Computed values

PBEsol + Landauer transport gives the fault with a displacement of approximately [0.35 -0.38 0.46] that started as the 1/2[1 -1 1] antiphase boundary on the (2 3 1) plane of CsCl-type NiAl (remark: the same calculation in r2SCAN missed its lab check on pure metals' clean boundaries; it slid to another displacement vector as it relaxed) an AR of 0.229 fΩ m², a mean electron reflectivity of 19.4 % and a Landauer G/A of 0.8452 ×10¹⁵ S/m².
ωB97X-D3(BJ) predicts that gaseous CoO(OH) (name: hydroxooxocobalt) has a harmonic normal-mode frequency no. 1 of 6 counted from the lowest of 89 cm-1, a harmonic normal-mode frequency no. 2 of 6 counted from the lowest of 136 cm-1, a harmonic normal-mode frequency no. 3 of 6 counted from the lowest of 504 cm-1, a harmonic normal-mode frequency no. 4 of 6 counted from the lowest of 689 cm-1, a harmonic normal-mode frequency no. 5 of 6 counted from the lowest of 872 cm-1 and a harmonic normal-mode frequency no. 6 of 6 counted from the lowest of 3957 cm-1.
r2SCAN meta-GGA predicts that an In atom (bonded to 6 O; to 5 O without the defect; 2.49 Å from the defect) at interstitial H (charge -1; as a hydroxyl; nearest metals In at 2.2 Å, In at 2.4 Å, In at 2.5 Å, In at 3.0 Å and In at 3.4 Å) in In2O3 in the amorphous phase (remark: such values missed their lab check, which had only other elements; a learned potential made the glass; it may ionize in a larger cell; metals trap two of the electrons, and in HSE06 such forms are almost never as stable as charge +1) has a nuclear quadrupole interaction constant C_Q(¹¹⁵In) of 250 MHz and an asymmetry parameter of the nuclear quadrupole interaction of 0.18.
r2SCAN+rVV10 gives the Mo monomer on monolayer MoTe2 (unreacted with the surface) (remark: this method missed its lab check; an atom lies within the surface) an adatom binding energy Eb, free-atom reference (positive = bound) of 3.24 eV.
r2SCAN meta-GGA predicts that H in an interstitial position (H(i)) in monoclinic HfO2 (charge -1) has a shortest H–Hf interatomic distance of 1.96 Å, a H–Hf stretching force constant for the nearest Hf atom of 3.3 eV/Å², a d(H–Hf) for the 2nd closest Hf atom of 1.98 Å, a H–Hf stretching force constant for the 2nd nearest Hf atom of 2.5 eV/Å², a shortest H–O interatomic distance of 2.13 Å and a H–O stretching force constant for the nearest O atom of 3.0 eV/Å².
RPBE predicts that the Si vacancy on Si-terminated W5Si3-type W5Si3(110) (top atoms shifted to the lowest form found in the cut's own cell) (remark: the same calculation in r2SCAN missed its lab check on pure metals' adatoms) has a migration barrier parallel to [001] of 2.72 eV, a Q∥ (E_f + Em) for diffusion parallel to [001], stoichiometric crystal at 300 °C of 4.26 eV, a migration barrier across [001] of 3.13 eV and an activation energy Q for diffusion transverse to [001], formation plus migration, at exact stoichiometry and 300 °C of 4.67 eV.
rev-vdW-DF2//r2SCAN+rVV10 predicts that ZrCl4 on β-Si3N4(0001) (6.0 F/nm², 6.0 NH/nm²) (coverage 0.67 per nm², intact) (remark: not checked against measurements) has an energy of adsorption, negative when adsorption is favorable of -0.52 eV.
LAK on r2SCAN geometries predicts that an O atom (bonded to 3 Ga; 2.60 Å from the defect) at interstitial H (charge -1; as a hydroxyl; nearest metals Ga at 2.5 Å, Ga at 2.6 Å, Zn at 2.6 Å, Ga at 2.8 Å and Zn at 2.9 Å) in amorphous InGaZnO4 (cooled at 270 K/ps) (remark: such values missed their lab check; a learned potential made the glass; it may ionize in a larger cell; metals trap two of the electrons, and in HSE06 such forms are almost never as stable as charge +1) has a ¹⁷O quadrupolar coupling constant C_Q of 4.36 MHz.
r2SCAN+rVV10 gives one triplet O2 molecule in PSG with a 1:8 P:Si atomic ratio (modeled as Si32P4O74) (at one cell's lowest site, centred 3.09 Å from the nearest atom of the undisturbed glass, closest contact O to O 3.09 Å) (remark: not checked against measurements; the glass is a bond-switching model; the search can miss sites where the gas takes an electron or reacts) a solution energy E_sol (gas-phase reference, negative = bound) of -0.31 eV and a ZPE term in the dissolution energy of 0.02 eV.
r2SCAN+rVV10//rev-vdW-DF2 gives CHCHCCO on Ru(10-15) (remark: the same calculation in rev-vdW-DF2 missed its lab check) a reaction energy to form it from the gases CH4, H2O and H2 of 4.08 eV.
r2SCAN ΔSCF on HSE06 geometries gives an O atom (bonded to 1 Ga at 1.89 Å, 2 Zn at 2.03 to 2.14 Å and 1 In at 2.10 Å; 2.7 Å into the amorphous InGaZnO4 from the interface) in a stack of a-SiO2 on a-InGaZnO4 (remark: atoms' shifts narrowly missed their lab check; one small model of the interface) an EB − ⟨EB⟩ for O 1s (average taken inside the amorphous InGaZnO4) of 0.92 eV.
PBE0-D3(BJ)//ωB97X-D3(BJ) predicts that the gas-phase DEA reaction ZrF2(OH) + e⁻ → ZrF(OH) + F⁻ (remark: not checked against measurements; a ground state's spin is unsure) has a reaction threshold energy from thermochemistry at 0 K of 3.57 eV.
harmonic transition-state theory on optB88-vdW//rev-vdW-DF2 gives the surface reaction HCOOH_ads → CHOH_ads + O_ads on single-crystal Mo(321) (remark: the same calculation in rev-vdW-DF2 missed its lab check on barriers) a decadic logarithm of the forward rate coefficient in s⁻¹ at 200 °C of 8.9, a decadic logarithm of the forward rate coefficient in s⁻¹ at 300 °C of 9.6, a decadic logarithm of the forward rate coefficient in s⁻¹ at 400 °C of 10.0, a log10 of the backward rate constant in site⁻¹ s⁻¹ at 300 °C and unit coverages of -0.3 and a log₁₀ of the surface reaction probability per collision from the gas phase at 300 °C of 0.0.
rev-vdW-DF2 predicts that Ir(CH2CCH2)(ads) → Ir(ads) + CH2CCH2(ads) on Ir(211) (remark: this method puts whole depositions too far uphill) has a reaction energy with each species adsorbed separately of 0.11 eV.
HSE06 hybrid DFT predicts that the Se vacancy in free-standing monolayer 2H-WSe2 under 4% biaxial tensile strain (remark: such sites, shapes and spins missed their lab check) has a M_tot (spin only, q = 0) of 0.0 μB.
r2SCAN+rVV10 predicts that a TiN(111)/t-Hf0.5Zr0.5O2(100)/TiN(111) capacitor (P42/nmc film, Ti-terminated electrodes) under short-circuit boundary conditions (8 cation planes thick, ordered alloy, clamped to the polar phase's lattice, pseudocubic indices, fourfold axis in the plane along the polar phase's long axis, rock-salt TiN strained to fit the film, abrupt single-domain model, at the wider of its two interfaces) (remark: not checked against measurements) has an areal density of O(film)–Ti(electrode) contacts of 22.7 per nm², a d_min(O_film–Ti_electrode) of 2.09 Å, an average O–Ti contact length (O in the film, Ti in the electrode) of 2.19 Å, an areal density of Zr(film)–Ti(electrode) contacts of 12.6 per nm², a d_min(Zr_film–Ti_electrode) of 2.88 Å and an average Zr–Ti contact length (Zr in the film, Ti in the electrode) of 3.30 Å.